Crystal; Space group; System; Functional; Remark; Result
amorphous InGaZnO4 (cooled at 270 K/ps); -; "O atom (bonded to 2 In and 1 Ga; 2.65 Å from the defect) at interstitial H (charge -1; as H on metal; nearest metals Zn at 1.6 Å, Zn at 2.0 Å, In at 2.7 Å, Ga at 2.8 Å and Zn at 3.1 Å)"; DFT (r2SCAN); "such values missed their lab check; a learned potential made the glass; usually not the lowest form at this charge; includes a lasting rearrangement of the glass"; "¹⁷O quadrupolar coupling constant C_Q 4.52 MHz; asymmetry η_Q of the quadrupole coupling tensor 0.26"
gaseous BMe(OH); -; name: hydroxo(methyl)boron; B2GP-PLYP-D3(BJ)//ωB97X-D3(BJ); not checked against measurements; "vertical ionization energy 7.70 eV; IE_ad 6.14 eV; EA_adiab 0.06 eV; negative-ion vertical detachment energy 0.30 eV"
anatase phase of TiO₂; -; (100) film at -3% biaxial strain, space group Imma, the ideal anatase cell's axes, single domain at 0 K and fixed strain; DFT-PBEsol; "the same calculation in r2SCAN+rVV10 missed its lab check; its symmetry isn't settled"; "isotropic average of the static dielectric tensor 61.1; total (electronic + ionic) out-of-plane dielectric constant 121; a-axis static dielectric constant 121; b-axis static k value 37.8; c-axis static dielectric constant 24.1"
decomposition of surface-bound CHCHCHCHCO to surface-bound CCHCHCHCO and hydrogen adatom on Rh(111); -; -; r2SCAN+rVV10//rev-vdW-DF2; "the same calculation in rev-vdW-DF2 missed its lab check; the slab's lower magnetic state isn't used"; activation energy from the adsorbed reactant 0.59 eV
gas-phase reaction CH3CH2C(O)CHCHCCH → CHCCHCHCO + C2H5; -; -; optB88-vdW//PBE0-D3(BJ); -; molar enthalpy of reaction at 298 K 290.4 kJ/mol
orthorhombic SrNiGe; Pnma, orthorhombic; at the r2SCAN equilibrium geometry, lattice constants ordered b < a < c; r2SCAN+SOC + Boltzmann transport with a constant relaxation time; "the same calculation in r2SCAN missed its lab check on Hall coefficients for a constant mean free path; so anisotropic that a polycrystal's value can lie far from the mean"; "initial slope dρ_H/dB of the ordinary Hall resistivity for B ∥ a at 295 K (negative if electron-like) 0.362 ×10⁻¹⁰ m³/C; weak-field ordinary Hall coefficient at 295 K with the magnetic field along the b axis -0.330 ×10⁻¹⁰ m³/C; low-field ordinary Hall coefficient R_H at 295 K for B ∥ c -3.18 ×10⁻¹⁰ m³/C; direction-averaged initial slope dρ_H/dB of the ordinary Hall resistivity at 295 K (negative if electron-like) -1.05 ×10⁻¹⁰ m³/C"
rhombohedral YOF; -; interstitial tantalum atom; r2SCAN with HSE06 band edges; "a lower state may be missing; spin-orbit coupling matters here, and is left out; less sure for a partly filled d or f shell; the host's gap may be too narrow"; "(2+/+) thermodynamic transition level above the valence band edge 3.90 eV; (2+/+) thermodynamic transition level below the conduction band edge 2.74 eV"
coherent epitaxial Ag layer on clean TiC(100); -; -; r2SCAN+rVV10; this method missed its lab check on wetting; "per-atom energy of deposited monolayer 1 relative to the unstrained bulk metal (negative if the film wets the substrate) 0.57 eV; formation energy per atom of monolayer 2 relative to the unstrained bulk metal -0.41 eV; formation energy per atom of monolayer 3 relative to the unstrained bulk metal 0.10 eV; γ(1 ML/substrate) − γ(bare substrate), with μ_metal = E_bulk 0.98 J/m²; mean adatom binding energy in the first ML, gas-phase atom reference (positive = bound) 2.60 eV"
ZrO₂:(La,Nb) in the polar Pca2₁ phase, on 6.25% and 6.25% of cation sites respectively; -; single-domain (001) epitaxial film at +2% in-plane biaxial strain, single Zr₂₈La₂Nb₂O₆₄ SQS, 1 ∥ long axis, 3 ∥ polarization defined relative to the fluorite phase; DFT-PBEsol; not checked against measurements; effective thin-film piezoelectric coefficient d33,f (substrate-clamped, along the surface normal) -7.98 pm/V
single Al atom on free-standing graphene with a divacancy co-doped by N and O alternating over its 4 rim sites; -; -; HSE06+rVV10 on r2SCAN+rVV10 geometries; the same calculation in r2SCAN+rVV10 missed its lab check; "E_ads at the most favorable site, referenced to the isolated atom, positive for binding 3.72 eV; lowest-energy-site energy with respect to an adatom on the pristine monolayer -2.58 eV"
amorphous-like RuO₂ layer on Ru(0001) with 3.8 surface OH per nm² (modelling Ru's native oxide); -; "HfCl4 adsorbed on a full inhibitor layer of aniline (bound by aniline + OH* → C6H6N* + H2O; 3.8 per nm²), cell footprint 1.57 nm²"; r2SCAN+rVV10; one patch of a glass that a learned potential made; "closest approach of the molecule's Hf to any inhibitor C atom 2.77 angstrom; precursor Hf height above the top non-hydrogen atom of the undisturbed layer 0.6 angstrom; Q_Bader(adsorbate) -0.08 e"
Sr interstitial in a-SiO₂; -; total cell charge 0, mean over cells of the lowest-energy site; DFT (r2SCAN); a learned potential made the glass; "Sr Bader charge 1.68 e; net magnetic moment (spin) 0 μB"
reaction BC* → B* + C* on Al/Rh-terminated RhAl(110); -; -; r2SCAN+rVV10//rev-vdW-DF2; not checked against measurements; ΔE_r (each adsorbed species calculated separately) 0.77 eV
Cu(111) (clean surface); -; Hf atom (bonded to 4 I, and to 4 Cu of the surface) of intact adsorbed HfI4, adsorbed at an areal density of 1.14/nm²; RPBE ΔSCF on r2SCAN+rVV10 geometries; "not checked against measurements; less sure for a transition metal in a compound"; hafnium 4f7/2 core-electron binding energy shift (ΔCEBE) from Hf bonded to 4 I in gaseous HfI₄, after addition of the work function of the surface without adsorbate -2.63 eV
amorphous In-Ga-Zn oxide (In:Ga:Zn = 1:3:6); -; "Zn atom (bonded to 4 O; 3.28 Å from the defect) at an O vacancy (charge +2; the missing O was bonded to 2 Ga and 2 Zn; nearest metals Zn at 2.4 Å, Ga at 2.4 Å, Zn at 2.5 Å, Ga at 3.0 Å and Zn at 3.1 Å)"; DFT (r2SCAN); "such values missed their lab check; a learned potential made the glass"; "⁶⁷Zn quadrupolar coupling constant C_Q 24.9 MHz; asymmetry η_Q of the quadrupole coupling tensor 0.69"
reaction Ir(EtCp)(chd)(g) + 9/2 CH3CH(CH3)OH(g) → Ir(s) + 9/2 CH3C(CH3)O(g) + 13/2 C2H4(g); -; chd: 1,3-cyclohexadiene; ωB97M-V with measured sublimation enthalpies; this method missed its lab check; heat of reaction at 298 K (ΔH) 4.18 eV
a-SiO₂ slab with 4.1 surface OH per nm²; -; reaction O-H* + HfCp2Me2 → O-Hf(C5H5)Me2* + CpH (HfCp2Me2 = bis(cyclopentadienyl)dimethylhafnium), A = 1.45 nm², P = 10 Pa; transition-state theory on optB88-vdW//r2SCAN+rVV10; "r2SCAN+rVV10 missed its lab check on sticking probabilities; one patch of a glass that a learned potential made; the saddle may be that of another motion; the slab has a lower form; with estimated vibrations"; "log10(net TOF / s⁻¹) at 150 °C, without competing reactions -6.5; log10(net TOF / s⁻¹) at 250 °C, without competing reactions -4.2; log10(net TOF / s⁻¹) at 350 °C, without competing reactions -3.8; log10(net TOF / s⁻¹) at 450 °C, without competing reactions -3.5"
a 4-atom Ru cluster on bare monoclinic HfO2(-111); -; lowest flat-lying form; r2SCAN+rVV10; -; "shortest Ru-Ru bond length in the cluster 2.28 angstrom; min. distance to a surface oxygen atom 2.04 angstrom; Σq_Bader over the cluster atoms 0.26 e; net spin magnetization of the cluster by Hirshfeld partitioning 5.8 μB; energy to detach the cluster from the support with its shape held frozen (positive if bound) 5.89 eV"
[11̄0] asymmetric tilt boundary Σ3(554̄)/(1̄1̄8) in BCC Ta; -; -; DFT (r2SCAN); this method missed its lab check; "grain boundary energy 0.7 J/m²; excess volume per area, ΔV/A 0.07 angstrom"
substitutional N at the O site in a-InGaZnO with In:Ga:Zn = 1:1:2; -; O site, originally CN = 3 with r(O–Ga) = 1.80, 1.88 Å and r(O–Zn) = 1.96 Å; HSE06 (relaxed in HSE06); "a learned potential made the glass; not checked against measurements, and a related check on crystals missed; one site in one model"; "reaction energy E_r for occupying the vacant O site from ½N₂ (charge state going from 0 to -1, electron chemical potential at the CBM, negative if downhill) -0.44 eV; reaction energy E_r for occupying the vacant O site from ½N₂ (charge state going from +2 to -1, electron chemical potential at the CBM, negative if downhill) -0.60 eV"
reaction BC* → B* + C* on Ru/Si-terminated CsCl-type RuSi(110); -; -; rev-vdW-DF2; "not checked against measurements; the surface itself rearranges"; ΔE_r (each adsorbed species calculated separately) 0.69 eV
isolated Cu atom dissolved in bond-switching-generated amorphous SiO₂ of standard density; -; q = +2, midgap Fermi level, mean over the most stable site in each supercell; r2SCAN+rVV10 on r2SCAN geometries; "not checked against measurements; the glass is a bond-switching model"; "solution energy relative to bulk Cu 4.70 eV; formation energy with μ_Cu set to the energy of an isolated Cu atom 0.57 eV"
H_i in a-In-Ga-Zn-O (In:Ga:Zn = 10:1:1); -; average over samples; HSE06 (relaxed in HSE06) + transition-state theory with r2SCAN prefactors; "a learned potential made the glass; the activation energy is too high, to judge by measurements"; "log10(D [cm²/s]) (q = +1, T = 100 °C) -20.2; log10(D [cm²/s]) (q = +1, T = 200 °C) -16.2; log10(D [cm²/s]) (q = +1, T = 300 °C) -13.5; log10(D [cm²/s]) (q = +1, T = 400 °C) -11.6"
amorphous mixed oxide of indium, gallium and zinc in the atomic proportions 1:2:1; -; Ga atom (bonded to 4 O at 1.84 to 1.88 Å), quenched sample no. 1, free of defects; r2SCAN with semicore states; "such values missed their lab check; a learned potential made the glass"; quadrupole interaction constant C_Q of the ⁷¹Ga nucleus 14.1 MHz
orthorhombic Ru₂Si; Pnma, orthorhombic; off-stoichiometric, +0.2 at.% Si; RPBE + dilute-defect thermodynamics; the same calculation in r2SCAN missed its lab check on diffusion in compounds; "apparent activation energy for a-axis diffusion by the Ru vacancy mechanism at 300 °C, vacancy formation plus migration 2.71 eV; apparent activation energy for a-axis diffusion by the Si vacancy mechanism at 300 °C, vacancy formation plus migration 5.38 eV"
hexagonal ScNiSn; P6̄2m, hexagonal; relaxed using the r2SCAN functional; LAK; -; average Fermi velocity 5.25 ×10⁵ m/s
bare Mo(110) versus dried amorphous SiO2, with strained, exposed Si and 1.4 free OH per nm²; -; "initial uptake of MoO2Cl2 after the inhibitor aniline (100 Pa; a full layer wherever it stays), partial pressure of the precursor: 10 Pa"; transition-state theory on optB88-vdW//r2SCAN+rVV10 (no better than guessing on published processes); "r2SCAN+rVV10 missed its lab check on sticking probabilities; first steps on ideal surfaces, not a film's selectivity; one patch of a glass that a learned potential made; the limits are for a further step that takes 1 s or no time; the slab has a lower form; this approach missed its lab check on selectivity; uptake on Mo(110) may be too high; uptake on dried SiO2 is rough"; "lower limit of log10 of the uptake rate on Mo(110) over that on dried SiO2 (250 °C) -5.6; upper limit of log10 of the uptake rate on Mo(110) over that on dried SiO2 (250 °C) 6.0"
B11 TiAu; P4/nmm, tetragonal; relaxed using the r2SCAN functional; DFT (r2SCAN); -; "specific Sharvin conductance, (001) plane 0.339 ×10¹⁵ S/m²; specific Sharvin conductance, (100) plane 0.634 ×10¹⁵ S/m²; specific Sharvin conductance, (110) plane 0.584 ×10¹⁵ S/m²; specific Sharvin conductance, (101) plane 0.578 ×10¹⁵ S/m²; specific Sharvin conductance, (111) plane 0.561 ×10¹⁵ S/m²"
gas-phase electron-impact dissociative ionization e + WOCl₂ → WCl₂⁺ + O + 2e; -; -; ωB97M-V//ωB97X-D3(BJ); "not checked against measurements; a ground state's spin is unsure"; minimum energy thermochemically required for the reaction at 0 K 15.62 eV
reaction Ni(acac)2(g) + 4 SiH3Cl(g) → NiSi2(s) + 2 SiCl2(g) + 3 C2H2(g) + 4 CO(g) + 10 H2(g); -; acac: acetylacetonate; CCSD(T) with measured sublimation enthalpies and rev-vdW-DF2's formation energy of the solid; -; heat of reaction at 298 K (ΔH) 11.56 eV
reactant adduct in the vapor-phase ligand-exchange step Co(CH₂CHCH₂)(CO)₃ + AlH₃ → CoH(CO)₃ + AlH₂(CH₂CHCH₂); -; singlet spin state; PBE0-D3(BJ)//ωB97X-D3(BJ); not checked against measurements; H(298 K) − ΣH(free reactants, 298 K) -46.8 kJ/mol
amorphous In-Ga-O with In:Ga = 1:5; -; "O atom (neighbours Ga at 1.86 Å (which has 5 O), In at 2.14 Å (5 O); H at 0.994 Å; 0.99 Å from the defect) at interstitial H (charge 0; as a hydroxyl; nearest metals Ga at 2.1 Å, Ga at 2.4 Å, In at 2.7 Å, Ga at 2.7 Å and Ga at 3.3 Å)"; LAK on r2SCAN geometries; "not checked against measurements; a learned potential made the glass; this form is never the stable one in HSE06"; "¹⁷O isotropic hyperfine coupling constant -84.0 MHz; principal value of A(¹⁷O) with the smallest magnitude -70.0 MHz; ¹⁷O HFC tensor principal value of intermediate magnitude -70.0 MHz; largest-magnitude principal value of the ¹⁷O hyperfine tensor -110 MHz"